monoclinic Sc3Te2S2 (C2/m) was studied in r2SCAN meta-GGA, where its avg. Bader vol. (Sc) equals 11.2 Å3, its avg. Bader vol. (Te) equals 38.9 Å3 and its avg. Bader vol. (S) equals 27.7 Å3.